| Crystal | Space group | System | Theory | Relaxation volume of one P interstitial [Å3] | net cell magnetic moment change ΔM for one added P atom [Bohr magnetons] |
|---|---|---|---|---|---|
| Fe₄La₂Ba₆O₁₅ | Cc | P interstitial | r2SCAN+U | 37.1 | 1 |